At the Boltzmann equation in PBEsol level, monoclinic ScAlO3 in #12 (temperature: 300, grain: 20) shows a mean κL at 300 K (BTE, PBEsol) of 22.04 W/(m K), a lowest directional κL at 300 K from the PBEsol phonon Boltzmann transport equation of 14.76 W/(m K), a PBEsol-BTE phonon thermal conductivity anisotropy factor (maximum/minimum) at T = 300 K of 2.13, a mean relative phonon linewidth at 300 K (BTE, PBEsol) of 1.00 %, an interband tunnelling share of κ_lat at 300 K (Boltzmann equation, PBEsol functional) of 2.00 % and a mean phonon thermal conductivity κph at 300 K and 20 nm grain size from the Boltzmann transport equation with PBEsol force constants of 7.86 W/(m K).
According to DFT (PBEsol), hexagonal CaBeGe in #187 has an E_f of -0.43 eV atom⁻¹.
According to r²SCAN+rVV10, orthorhombic InSi2P in #29 has a mean atomic volume of 22.4 Å^3/atom.
According to r²SCANh, pyrochlore Hg2Ta2O7 has a net spin moment of 0.00 μB per atom.
At the a device simulation on DFT inputs level, tetragonal MgSnN2 in #115 (wavelength: 470, thickness: 500, diameter: 20, bias: 1.2, gap: HSE06, bands: semilocal, hole mobility: 51) (remark: with an input set by hand) shows a hole drift mobility in the photodiode of 51.0 cm²/(V s).
According to r²SCAN+U, tetragonal GaTiSbO6 in #102 has a rigidity modulus of 114 GPa and a Young modulus of 292 GPa.
At the r²SCAN+U level, tetragonal TlCuO in #87 shows a lattice thermal conductivity along the a axis at 300 K from the Boltzmann transport equation with r2SCAN+U of 0.64 W/(m K), a b-axis lattice thermal conductivity κl at T = 300 K from Boltzmann transport theory at the r²SCAN+U level of 0.64 W/(m K), a κph ∥ c (300 K, BTE, r2SCAN with Hubbard U) of 0.68 W/(m K), a phonon thermal conductivity κph in the direction where it is highest, from the Boltzmann equation with r2SCAN+U at 300 K of 0.68 W/(m K), a r2SCAN+U BTE phonon MFP at 50% thermal conductivity accumulation at 300 K of 7.2 nm and an orientation-averaged κph at 300 K with all elements monoisotopic (Boltzmann transport, r2SCAN with a Hubbard U correction) of 0.65 W/(m K).
According to DFT (r2SCAN), hexagonal MgZrTiB6 in #183 has a computed VBM–CBM gap of 0.00 eV.
According to r²SCAN+rVV10, a (0001)-oriented surface of trigonal YIn7N8 in #156 (remark: may be polar) has a surface energy per unit area of 2.21 J/m2.
At the Ziman's formula (on r²SCAN's electron-phonon coupling, with PBEsol's spin-orbit correction) level, orthorhombic MoRe2B in #63 (spin-orbit: if heavy) shows a relative increase in electron-phonon resistivity with temperature at 300 K in r²SCAN (spin-orbit correction included, if any) of 0.380 % per K.
At the PBE0 level, monoclinic SrTiSiO5 in #15 shows a mean atomic volume of 12.1 Å^3/atom.
According to DFT (r2SCAN), Sc2Ti2N3 in C2/m has a crystal density of 4.50 g cm⁻³, an energy above the lowest-energy combination of other phases of 41 meV atom⁻¹, an E_coh of 6.37 eV atom⁻¹ and a density of states at the Fermi level of 0.38 per eV per atom.
According to MPB, on r²SCAN with the gap of HSE06, rhombohedral LuI3 in #167 has a minimum pitch between two waveguides at 450 nm of 603 nm.
At the r²SCAN+rVV10 level, a (013)-oriented surface of orthorhombic CdSnAsP in #24 shows a surface energy per unit area of 0.76 J/m2.
At the strained cells' stresses (r²SCAN) level, monoclinic Be2Sn2AsP3 in #5 shows a longitudinal elastic modulus (AMSET input) of 146 GPa.
Measurements on GaN (wurtzite, P63mc) find a hole mass of 0.8 m_e (approximate). According to r²SCAN+rVV10, averaged at 300 K, GaN in P4/nmm has an average hole effective mass of 1.18 mₑ.
At the r²SCAN+rVV10 level, tetragonal Hg2CdZnSe4 in #111 shows a rigidity modulus of 16 GPa and a Young modulus of 44 GPa.
According to r²SCAN+rVV10, monoclinic Se11S in #3 has a crystal density of 4.67 g cm⁻³, an energy above the lowest-energy combination of other phases of 10 meV atom⁻¹ and an E_coh of 2.72 eV atom⁻¹.
According to r²SCANh, La3Ga5O12 in Ia-3d has a net spin moment of 0.00 μB per atom.
According to DFT (r2SCAN), Rb3MgTiBr9 in P63 has a r2SCAN-calculated ε_inf of 3.41.
According to r²SCANh, monoclinic NaCaBiTi3O3F12 in #9 has a mean atomic volume of 14.3 Å^3/atom.
At the a model fitted to full electron-phonon transport (PBEsol, on bands fitted to HSE06's) level, famatinite-type InGa3N4 (carriers: electrons) shows a highest direction-averaged electron power factor (PF), modelled by a fit to full matrix elements of 20 μW/(cm K²).
According to hybrid DFT (HSE06), cubic MnIr2Se4 in #227 (temperature: 300) has a 4-phonon scattering normalised by total scattering for heat-transporting modes at 300 K (phonon Boltzmann equation, HSE06 hybrid DFT) of 4.2 % and a mean free path above which phonons carry half of the heat at 300 K (Boltzmann transport, HSE06) of 234.1 nm.
At the DFT (r2SCAN) level, LiNi6O7 in C2/m shows a net spin moment of 0.00 μB per atom.